* clean Mo(110), butylphosphonic acid adsorbed, 1.12 nm² supercell: r2SCAN+rVV10 shortest distance from the molecule's O to the surface's Mo 2.25 Å, elongation of the molecule's most stretched P-O bond on adsorption 4 %, net Bader charge of the adsorbed molecule -0.18 e